HSE06 run on MgSe2Zn [Cm, No. 8], F_Se, site 2a at 0.68 0 0.55 finished: (-/+) defect level above the top of the valence band = 2.48 eV, (-/+) defect level below the bottom of the conduction band = 0.51 eV
HSE06 run on O2Se [P42/mbc, No. 135], V_O (remark: further charges may be stable; The perfect crystal gains by a distortion that a defect or a carrier set off in another calculation, so it is probably unstable at 0 K, and these numbers are for the undistorted form) finished: (+/2+) defect level above the top of the valence band = 1.54 eV, (+/2+) defect level below the bottom of the conduction band = 3.53 eV, (0/+) defect level above the top of the valence band = 1.66 eV, (0/+) defect level below the bottom of the conduction band = 3.41 eV
r2SCAN+rVV10 with HSE06 band edges run on Cs3Al2Sb3 [P21/m], Cs vacancy, site 2e at 0.35 0.25 0.94 finished: (-/0) defect level above the top of the valence band = 0.09 eV, (-/0) defect level below the bottom of the conduction band = 1.17 eV
HSE06 run on As3LaZn3 [Pnma, No. 62], As_Zn, site 4c at 0.05 0.25 0.77 (remark: further charges may be stable) finished: (0/+) defect level above the top of the valence band = 0.44 eV, (0/+) defect level below the bottom of the conduction band = 0.00 eV